Calculated properties

Compound & Space group & Functional & Formation energy from the elements [eV per atom] \\
\hline
MnGaAl2 & P42/mnm & r2SCAN meta-GGA & -0.1 \\
NdAg6Zn6 & Immm & r2SCAN meta-GGA & -0.2 \\
MnTiSe4 & P2/m & r²SCAN+rVV10 & -1.0 \\
ThW2Si2C & P4/mmm & r²SCAN+rVV10 & -0.5 \\
K2Mo3Se18 & P21 & r2SCAN meta-GGA & -0.5 \\
BaPd2Sb2 & P4/nmm & r2SCAN meta-GGA & -0.9 \\
Fe4Co & I4/mmm & r2SCAN meta-GGA & -0.1 \\
LaAgF4 & P3 & r2SCAN meta-GGA & -3.4 \\